HSE06 predicts that HfZr<sub>4</sub>C<sub>4</sub>N in I4/mmm, No. 139 has a density of states within about 0.2 eV of the Fermi level of 0.123 states/eV per atom.
PBEsol predicts that the (11-20) surface of RhSn in P6<sub>3</sub>/mmc, No. 194 (slab thickness = 7.8 Å) has a density of states within about 0.2 eV of the Fermi level of 0.388 states/eV per atom.
r2SCAN predicts that the (001) surface of NiGe in P4/nmm, No. 129 (slab thickness = 14.4 Å) (remark: doubtful) has a density of states within about 0.2 eV of the Fermi level of 0.482 states/eV per atom.
r2SCAN+SOC gives the (10-10) surface of Sc<sub>3</sub>Ru<sub>2</sub>Ir in P-3m1, No. 164 (slab thickness = 7.8 Å) a density of states within about 0.2 eV of the Fermi level of 0.597 states/eV per atom.
rev-vdW-DF2 predicts that a sheet of WReS<sub>2</sub>Se<sub>2</sub> in Cm, No. 8 (thickness 1 layer) has a density of states within about 0.2 eV of the Fermi level of 0.451 states/eV per atom.
HSE06+D3(BJ) gives a sheet of Ta<sub>2</sub>CSb<sub>2</sub> in R-3m, No. 166 (thickness 1 layer) a density of states within about 0.2 eV of the Fermi level of 0.322 states/eV per atom.
r2SCAN gives the (11-20) surface of Sc<sub>4</sub>RhInGa<sub>2</sub> in R-3m, No. 166 (slab thickness = 9.5 Å) a density of states within about 0.2 eV of the Fermi level of 0.679 states/eV per atom.
r2SCAN predicts that the (110) surface of Mg<sub>4</sub>La<sub>2</sub>PtAg in Amm2, No. 38 (slab thickness = 3.9 Å) has a density of states within about 0.2 eV of the Fermi level of 0.836 states/eV per atom.